Calculated properties

crystal  symmetry  case  theory  remark  result
Y2Ni4ZnAs3  P-4m2  neutral Ni interstitial, 30-atom cell  r2SCAN meta-GGA  -  largest atomic shift in the host crystal 0.373 Å
Bi4S3OTe2  C222  -  SevenNet-l3i5 (machine-learned potential)  -  Γ-point frequency of the computational cell's topmost phonon branch 365.6 cm-1
Zr₄AuAs  P4/mcc  -  HSE06 hybrid DFT  -  DOS within ~0.4 eV of E_F 0.603 states/eV per atom
SrCa₃Zn₈  P3m1  Sr_Ca× (next to 3 Ca, 1 Sr and 12 Zn), 36-atom cell, μ_i = μ_i(pure element)  HSE06 hybrid DFT  doubtful: it includes the strain energy of another functional's geometry  defect formation enthalpy ΔH_f 0.42 eV
Ta₂MoW₂CrN₆  C2/m  -  MS-B86bl  doubtful: it includes the strain energy of another functional's geometry  ΔE_mix vs. C2/m Ta₂Mo₃CrN₆ and C2/m Ta₂W₃CrN₆ 2.675 meV/atom
Ca₄Ag₁₆BiSb₃  P-43m  -  DFT (PBEsol)  -  polycrystalline longitudinal sound velocity 3.725 km s⁻¹; S-wave velocity of the polycrystalline material 1.769 km s⁻¹; Debye temperature Θ_D from the average sound velocity 216.8 K
Ag2CuInSe4  I-42m  -  r2SCAN+SOC  doubtful: it includes the strain energy of another functional's geometry  formation energy per atom -0.25 eV atom⁻¹
Ni₄Zn₃Ga  Pmma  V_Ni× (site 2 of 2), 32-atom cell, μ_i = μ_i(pure element)  HSE06 hybrid DFT  doubtful: it includes the strain energy of another functional's geometry  defect formation enthalpy ΔH_f 0.76 eV
MgCd₄SeTe₄  Cm  As_Te (site 3 of 4), 1 in every 12 substituted  r2SCAN meta-GGA  -  substitution energy 1.99 eV
VMo2  Cmcm  (010) surface, 13.0 Å film  DFT-LDA  doubtful: it includes the strain energy of another functional's geometry  E_surf 3.28 J m-2
WMoPt4  -  (110) film, about 8 Å thick  DFT (PBEsol)  -  lattice parameter along the a axis 3.895 Å; unit cell dimension b 11.89 Å; mean nearest-neighbour (NN) spacing 2.629 Å; thickness excluding van der Waals radii 5.777 Å
FePdNi  I4mm  (100) face, 3.9 Å slab  HSE06 hybrid DFT  doubtful: it includes the strain energy of another functional's geometry  E_surf 1.71 J m-2
ε-FeSi  P213  Sn substituting for Fe, 6.25% Sn  PBEsol+SOC  -  computed E_LUMO − E_HOMO 0.000 eV
CoAl₆Ge₂  P-62m  (10-10) face, 17.2 Å slab  PET-OMat-S (machine-learned potential)  -  E_surf 0.66 J m-2
HfMn₂  P6₃/mmc  (10-10) face, 8.4 Å slab  r2SCAN meta-GGA  doubtful  E_surf 1.96 J m-2
SbP₅  P2₁/m  -  SG4  doubtful: it includes the strain energy of another functional's geometry  formation energy per atom 0.11 eV atom⁻¹
InBiO₂  R-3m  Pb_In, 1 in every 7 substituted  HSE03  -  DOS within ~0.4 eV of E_F 0.109 states/eV per atom
MgNi₆In₅  C2/m  (100) face, 19.6 Å slab  HSE06 hybrid DFT  -  computed bandgap 0.00 eV
TiFe₄Zn  F-43m  Fe_Zn×, 24-atom cell, μ_i = μ_i(pure element)  AM05  doubtful: it includes the strain energy of another functional's geometry  defect formation enthalpy ΔH_f 0.33 eV
Zr₅Te₆  P-3m1  Br_Te (site 3 of 3), 1 in every 18 substituted  optB86b-vdW  -  DOS within ~0.4 eV of E_F 0.620 states/eV per atom
InGa4As2Sb3  Cm  neutral Ga-on-As antisite, 30-atom cell  HSE06 hybrid DFT  -  computed largest E_g near the Fermi energy 0.265 eV; computed E_LUMO − E_HOMO 0.000 eV
CdZn₃S₂Se₂  Amm2  As_S (next to 2 Cd and 2 Zn), 25% As substitution  r2SCAN meta-GGA  -  computed largest E_g near the Fermi energy 0.958 eV; computed E_LUMO − E_HOMO 0.000 eV
Bi₄Se₃O₄  Amm2  Sn_Bi (site 1 of 3), 12.5% Sn substitution  DFT (PBEsol)  doubtful: the moment doesn't fit the electron count, so bands are partly filled on this k-mesh  total spin magnetic moment of the cell 0.555 μB; highest spin moment of any atom 0.075 μB
AgCrO₃F  C2/m  -  DD-RSH-CAM  -  computed largest E_g near the Fermi energy 4.098 eV; computed E_LUMO − E_HOMO 4.098 eV
AgAl₇  P4/mmm  -  r2SCAN+SOC  doubtful  DOS within ~0.4 eV of E_F 0.341 states/eV per atom
MgNb2Rh3  P4/mmm  -  HISS  -  DOS within ~0.2 eV of E_F 0.669 states/eV per atom
W10GeSi5  C2  Al substituting for Si (next to 2 Ge and 8 W), 1 in 10  HISS  -  DOS within ~0.4 eV of E_F 0.386 states/eV per atom
LiIO₃  P6₃  (10-10) face, 9.4 Å slab  vdW-DF-C09  -  CBM depth below vacuum 2.63 eV
Hf₂Ge  I4/mcm  (101) face, 4.1 Å slab  HSE06 hybrid DFT  doubtful: it includes the strain energy of another functional's geometry  E_surf 2.12 J m-2
ScRh₄  I4/m  (110) face, 4.3 Å slab  PET-MAD-S 1.6 (machine-learned potential)  -  E_surf 2.44 J m-2
RaTe  Fm-3m  -  PET-MAD-S 1.6 (machine-learned potential)  -  B_0 22 GPa
Ge₃Si  P-1  -  r2SCAN meta-GGA  -  lattice parameter along the a axis 3.971 Å; unit cell dimension b 6.864 Å; lattice constant c 13.14 Å